Simulation summary

At the PBE0 level, CsI₂ [C2/m] shows a cell volume per atom of 59.6 Å³ per atom.
According to HSE12s, CaRhSn [P4/nmm] has a cell volume per atom of 23.2 Å³ per atom.
According to PET-MAD-S 1.6 (machine-learned potential), HfNb₂C₃ [Immm] has a cell volume per atom of 11.6 Å³ per atom.
At the r2SCAN level, Pb₃Zn₃Se₅Te [P3m1] shows a cell volume per atom of 30.6 Å³ per atom.
According to r2SCAN, IrHfLiGe [F4̄3m] has a cell volume per atom of 15.0 Å³ per atom.
According to r2SCAN, SnIn₂BeAs₂P₂ [C2] (at 3 GPa) has a cell volume per atom of 23.0 Å³ per atom.
At the SOGGA11 level, VReB₂ [Amm2] shows a cell volume per atom of 9.9 Å³ per atom.
At the LDA level, PdCoNb₄Ti₆ [I4/mmm] (+1.5% biaxial strain in the (110) plane) shows a cell volume per atom of 15.6 Å³ per atom.